Calculated properties

r2SCAN gives Ta$_{3}$VMo [C2/m, No. 12] a sizes of spin moments (with spin-orbit coupling, V) of 1.32 μB.
r2SCAN gives IrPtAl$_{2}$ [P4/mmm, No. 123] a sizes of spin moments (with spin-orbit coupling, Ir) of 0.22 μB.
r2SCAN gives NiAuSe$_{2}$ [P2$_{1}$/m, No. 11] a sizes of spin moments (with spin-orbit coupling, Ni) of 0.81 μB.
r2SCAN gives CoPt$_{9}$Cu$_{2}$ [P4/mmm, No. 123] a sizes of spin moments (with spin-orbit coupling, Co) of 2.30 μB.
r2SCAN gives Na$_{2}$Ca$_{3}$PaS$_{6}$ [C2/m, No. 12] a sizes of spin moments (with spin-orbit coupling, Pa) of 0.87 μB and a net spin moment (with spin-orbit coupling) of 0.93 μB per formula unit.
r2SCAN predicts that La2YbNiPt2Pb3 [Amm2] has a sizes of spin moments (with spin-orbit coupling, Yb) of 0.16 μB.
r2SCAN+rVV10 predicts that Tl$_{3}$Pu$_{2}$ZrS$_{6}$ [C2/m, No. 12] has a sizes of spin moments (with spin-orbit coupling, Pu) of 4.66 μB, a sizes of spin moments (with spin-orbit coupling, Zr) of 0.20 μB and a net spin moment (with spin-orbit coupling) of 10.64 μB per formula unit.
r2SCAN gives Ni$_{4}$Pt$_{4}$Ga [I4/mmm, No. 139] a sizes of spin moments (with spin-orbit coupling, Ni) of 0.78 μB, a sizes of spin moments (with spin-orbit coupling, Pt) of 0.21 μB and a net spin moment (with spin-orbit coupling) of 3.62 μB per formula unit.
r2SCAN+U predicts that Tl$_{4}$PaU$_{3}$O$_{12}$ [Im$\bar{3}$m, No. 229] has a sizes of spin moments (with spin-orbit coupling, U) of 0.86 μB.
r2SCAN predicts that MnNi$_{12}$Sn$_{3}$ [P4/mmm, No. 123] has a sizes of spin moments (with spin-orbit coupling, Mn) of 3.60 μB and a net spin moment (with spin-orbit coupling) of 6.76 μB per formula unit.
r2SCAN gives Pt$_{14}$WV [P4/mmm, tetragonal] a sizes of spin moments (with spin-orbit coupling, V) of 1.45 μB.
r2SCAN+rVV10 predicts that Na3PaCl7 [Cm] has a sizes of spin moments (with spin-orbit coupling, Pa) of 0.85 μB and a net spin moment (with spin-orbit coupling) of 0.93 μB per formula unit.
r2SCAN+rVV10 predicts that TaVCSe$_{2}$ [P3m1, No. 156] has a sizes of spin moments (with spin-orbit coupling, V) of 0.26 μB.
r2SCAN gives Ta$_{5}$VC$_{6}$ [C2/m, No. 12] a sizes of spin moments (with spin-orbit coupling, V) of 1.11 μB.
r2SCAN gives Ra$_{2}$SrRhO$_{6}$ [Fm$\bar{3}$m, No. 225] a sizes of spin moments (with spin-orbit coupling, Rh) of 1.26 μB and a sizes of spin moments (with spin-orbit coupling, O) of 0.17 μB.
r2SCAN+rVV10 predicts that Ce₂Rb₂S₆U [#12] has a sizes of spin moments (with spin-orbit coupling, Ce) of 0.97 μB and a sizes of spin moments (with spin-orbit coupling, U) of 1.77 μB.